DFT results

| crystal | space group | case | functional | remark | result |
|---|---|---|---|---|---|
| GaN with SiO2 films on its polar faces | - | N atom (bonded to 4 Ga at 1.87 to 1.98 Å; 2.0 Å from the defect's centre; 1.6 Å into the GaN from the interface at the Ga face (0001) of GaN) at a Ga dangling bond (backed by three N) (charge 0; spin moment 1 μB; 0.7 Å into the GaN from the interface at the Ga face (0001) of GaN) in a stack | r²SCAN ΔSCF on HSE06 geometries | atoms' shifts narrowly missed their lab check; one small model of the interface; the mean of any spin-split line | N 1s XPS chemical shift relative to the average binding energy inside defect-free GaN -0.60 eV |
| (101) surface of α-cristobalite SiO2 with 4.9 Q³ silanols per nm² | - | reaction O-Sn(NMe2)3* + H2O2 → O-Sn(NMe2)2(OOH)* + HNMe2 (co-reactant's ligand exchange; following O-H* + Sn(NMe2)4 → O-Sn(NMe2)3* + HNMe2; the grafted Sn is bonded to one O of the surface), slab area 1.63 nm² per cell | HSE06-D3(BJ)//r²SCAN+rVV10 | r2SCAN+rVV10 missed its lab check on barriers | E_a (from the adsorbed state) 0.26 eV; E(TS) − E(separated reactants) -0.61 eV; E_a,rev (from adsorbed products) 0.37 eV; effective barrier with desorption included (largest climb from any state to a later one along the reaction path) 0.79 eV |
| non-crystalline In–Ga–Zn oxide with [In]:[Ga]:[Zn] = 1:1:4 | - | In atom (bonded to 5 O at 2.06 to 2.27 Å), defect-free quenched configuration #6 | LAK on r²SCAN geometries | such values missed their lab check, which had only other elements; a learned potential made the glass | indium-115 quadrupolar coupling C_Q -305 MHz |
| AlN with dual cation substitution by Sr (12.5%) and Si (12.5%) in the layered-hexagonal (h-BN-type) phase, layers held planar | - | zero stress, one Al36Sr6Si6N48 special quasirandom structure (SQS) | HSE06 on r²SCAN+rVV10 geometries | this method missed its lab check | calculated VBM–CBM gap (counting any defect levels) 3.20 eV |
| surface reaction SiH3CH3* → SiH2CH3* + H* on silicon-terminated Mo3Si(110) precovered with 3.7 N(CH3)2/nm² | - | cell cross-section 1.35 nm^2 | harmonic transition-state theory on RPBE//rev-vdW-DF2 | the layer rearranges into a higher form than its reference, and a lower one may exist; the search may have missed a lower arrangement of the layer | log10 k_fwd (s⁻¹) at 200 °C 10.6; log10 k_fwd (s⁻¹) at 300 °C 11.1; log10 k_fwd (s⁻¹) at 400 °C 11.5; log10 of the backward rate constant in site⁻¹ s⁻¹ at 300 °C and unit coverages 10.8; log10 of the reactive sticking coefficient at 300 °C, neglecting site blocking by the layer -3.2 |
| wurtzite GaN | P63mc | Nb on Ga's site, charge +1, 1 unpaired electron, no free-carrier scattering, averaged over directions | HSE06 (partly with r²SCAN force constants) + T-matrix and Boltzmann transport | the same calculation in r2SCAN missed its lab check on dopants that give free carriers; the defect's scattering is probably a little low; leaves out scattering by the defect's spin or reorientation; from a small supercell, whose images affect the defect strongly | κ_lat(300 K) at a defect concentration of 1×10¹⁷ cm⁻³ 238 W m⁻¹ K⁻¹; lattice thermal conductivity κ_L (300 K, 1e18 defects/cm³) 231 W m⁻¹ K⁻¹; lattice thermal conductivity κ_l (300 K, 1e19 defects/cm³) 194 W m⁻¹ K⁻¹; k_ph (300 K, defect conc. 1e20 cm⁻³) 106 W m⁻¹ K⁻¹; κ_L at 300 K with 1 × 10²¹ defects/cm³ 32.8 W m⁻¹ K⁻¹ |
| pristine Ta(110) | - | ordered monolayer of the thiol C6HF5S (R-SH → RS* + ½ H2, R = pentafluorophenyl), 4.35 molecules per square nanometre, with 2 in the computational cell | rev-vdW-DF2 | this kind of calculation missed its lab check; such changes were mostly too negative | work function change upon coating -0.23 eV |
| o-HfO2 | Pca21 | Mg-for-Hf substitution, total magnetic moment 1 μB for q = -1 and 0 μB for q = -2 | DD-r²SCAN + one-dimensional multiphonon theory with HSE06 coupling | one charge is never the lowest (negative U); the carrier changes its orbital on the way; from an extrapolated curve; near or past the s-wave limit, so it only shows fast capture; such values missed their lab check badly, and real capture can be far faster | hole capture cross-section σ_p at 300 K via direct multiphonon emission, defect charge q = -2 before capture 5.7e-13 cm² |
| the reaction Ru(PF3)3* → Ru(PF3)2* + PF3* on Al/Ru-terminated RuAl(110) | - | - | harmonic transition-state theory on r²SCAN+rVV10//rev-vdW-DF2 | the same calculation in rev-vdW-DF2 missed its lab check on barriers; the slab's lower magnetic state isn't used | log10 k_fwd (s⁻¹) at 200 °C 10.1; log10 k_fwd (s⁻¹) at 300 °C 10.6; log10 k_fwd (s⁻¹) at 400 °C 10.9 |
| HfN | Fm-3m | Sb migration by the vacancy mechanism, on N's site, paired with a vacancy of N, rich limits set by the pure elements or spontaneous vacancies, ignoring other compounds | RPBE on r²SCAN geometries | the same calculation in r2SCAN missed its lab check; diffusion in real samples may be far faster | E_a for diffusion, equilibrium c_v, Hf-rich 2.60 eV; E_a for diffusion, equilibrium c_v, N-rich 3.36 eV |
| amorphous Si46N32C26H28 (SiCN:H, [H] = 21 at.%) | - | reaction Si-N + HCl → Si-Cl + H-N of one molecule with one Si-N bond, search over bonds of this kind, lowest result | r²SCAN on r²SCAN+rVV10 geometries | the same calculation in r2SCAN+rVV10 missed its lab check on reaction energies; the glass is a bond-switching model; this glass's gap and easiest reactions may be those of defects | E(product) − E(empty glass) − E(free molecule) -1.18 eV |
| non-crystalline In–Ga–Zn oxide with [In]:[Ga]:[Zn] = 1:4:1 | - | O atom (bonded to 2 In, 1 Ga and 1 Zn at 1.86 to 2.34 Å), defect-free quenched configuration #4 | r²SCAN with semicore states | such values missed their lab check; a learned potential made the glass | electric quadrupole coupling constant C_Q of the O-17 nucleus -3.13 MHz |